According to r2SCAN, the recoil ejection of MgF from the surface of MgO(100) slab, bare before O was replaced by 2 F at 8.5 per nm² (kick along the outward normal to the group MgF as a whole with ligands that it shared with its neighbours, which has 3 Mg-F, 1 Mg-O and 1 F-Mg bonds to the surface and whose Mg is outermost, 1.41 nm² cell at 0 K) (remark: not checked against measurements) has an energy to remove a neutral MgF fragment to infinity without any relaxation of 10.10 eV.

At the r2SCAN+rVV10 on r2SCAN geometries level, the recoil ejection of AlCl2 from the surface of rearranged form of amorphous Al2O3 with OH, then modified (OH replaced by Cl: 5.4 per nm²) (kick along the outward normal to the group AlCl2 as a whole, which has 2 Al-O bonds to the surface and whose Al lies 1.77 Å below the highest atom, 1.11 nm² cell at 0 K) (remark: not checked against measurements; a learned potential made the glass) shows an energy to remove a neutral AlCl2 fragment to infinity without any relaxation of 8.38 eV.

At the RPBE on r2SCAN geometries level, the recoil ejection of TiO2 from the surface of TiN(100) slab, bare before N was replaced by 2 O at 1.4 per nm² (TiO2 with its shared ligands kicked outward normal to the surface, its Ti bonded to 4 surface N atoms and its O atoms making 4 bonds to surface Ti, Ti 1.65 Å under the uppermost atom, 0.71 nm², 0 K) (remark: not checked against measurements) shows an energy to remove a neutral TiO2 fragment to infinity without any relaxation of 9.76 eV.

At the r2SCAN level, the recoil ejection of Cl from the surface of hydroxylated monoclinic HfO2(001), with 7.6 bridging OH per nm², then modified (added HCl: 5.7 per nm²) (kick along the outward normal to the Cl atom, which has no covalent bonds to the surface and is outermost, 1.06 nm² cell at 0 K) (remark: not checked against measurements; it's an ion on the surface but leaves neutral, so this includes moving an electron) shows an E_removal (neutral Cl to infinite separation, unrelaxed) of 5.53 eV.